1. Ga4AlP4As (I-4m2): DFT-PBEsol computed lowest direct band-gap energy E_dir 1.315 eV
2. InAl5As4P2 (P3m1): LAK electron band mass 0.40 m0
3. Rb2ScAgCl6 (Fm-3m): DFT-PBEsol softest optical mode frequency at q = 0 (negative if unstable) -39.35 cm^-1
4. Ba2AgAuO4 (C2/m): DFT-PBEsol (remark: without LO-TO splitting) top zone-centre optical mode 558 cm^-1
5. RbNaZnS2 (C2/c): DFT-PBEsol softest optical mode frequency at q = 0 (negative if unstable) 41.92 cm^-1, mean high-frequency relative permittivity 4.115, n_avg (long-wavelength limit, mean over directions) 2.029
6. CsK2Ag3Sb2 (R-3m), in the RbK2Ag3Sb2 lattice: DFT (r2SCAN) softest optical mode frequency at q = 0 (negative if unstable) 52.35 cm^-1, mean high-frequency relative permittivity 7.688, n_avg (long-wavelength limit, mean over directions) 2.773
7. TiSi3O8 (P2/m): PET-OMat-S (machine-learned potential) atomic volume 8.7 A^3/atom
8. InSb2AlP3As (Amm2): hybrid DFT (HSE06) mean density of states in a window of roughly ±0.4 eV centred on EF 0.353 states/eV per atom
9. Ge4SSe2Te (P4/mmm): BLYP atomic volume 26.0 A^3/atom
10. Sc3Al2N5 (I4/mmm): DFT-PBEsol (remark: without LO-TO splitting) top zone-centre optical mode 787 cm^-1
11. In3AlAs2Sb2 (Pmm2), uniaxial [010] strain of +2%: GAM atomic volume 33.0 A^3/atom
12. Tl2Au2Se3S (Amm2), uniaxial [010] strain of -1.2%: HISS atomic volume 27.1 A^3/atom
13. NbVW (P4/nmm): MACE-MPA-0 (machine-learned potential) atomic volume 16.0 A^3/atom
14. InGa2AlAsSb3 (Cm): PBEsol+D3(BJ) (remark: doubtful: it includes the strain energy of another functional's geometry) mixing enthalpy with respect to Cm Ga3AlAsSb3 and Cm In3AlAsSb3 -10.62 meV atom⁻¹
15. Ga2AlB2N5 (Imm2), at 2 GPa: rVV10 softest optical mode frequency at q = 0 (negative if unstable) 152.3 cm^-1
16. Sc3Ni2Zn (P4/mmm): DFT-PBEsol elastic tensor component C44 49.92 GPa, polycrystalline Poisson's ratio ν (Hill average) 0.300, polycrystalline longitudinal elastic wave velocity vl 5.588 km/s, isotropic aggregate VS 2.986 km/s, Debye temperature ΘD from the average sound velocity 393.4 K